Computed values

With r2SCAN+rVV10, we obtain for orthorhombic ordered Ga0.2Al0.8As in Cmc2_1 a G of 44 GPa.